| Compound | Space group | Functional | Result |
|---|---|---|---|
| BiEu$_{3}$O$_{16}$V$_{4}$ | C222 | DFT (r2SCAN) | other spins edge below the valence band top 0.11 eV; other spins edge above the conduction band bottom 2.74 eV |
| AuCu$_{4}$Pd$_{4}$ | I4/mmm | DFT (r2SCAN) | nearest neighbours (Cu–Cu) 2.52 Å; nearest neighbours (Pd–Pd) 2.63 Å; nearest neighbours (Pd–Au) 2.74 Å |